Au3Ag2In(11-20) slab (space group No. 187), 4.4 Å film
functional: r²SCAN
remark: doubtful
D(E) averaged from about 0.2 eV below to about 0.2 eV above EF: 0.349 states/eV per atom

Nb2W5 (space group No. 166)
functional: r²SCAN
D(E) averaged from about 0.2 eV below to about 0.2 eV above EF: 0.389 states/eV per atom

LaIr2B2C(100) slab (space group No. 139), 9.6 Å film
functional: v2-sregTM
D(E) averaged from about 0.2 eV below to about 0.2 eV above EF: 0.415 states/eV per atom

La3Rh2In3(010) slab (space group No. 12), 4.8 Å film
functional: HSE
D(E) averaged from about 0.2 eV below to about 0.2 eV above EF: 0.723 states/eV per atom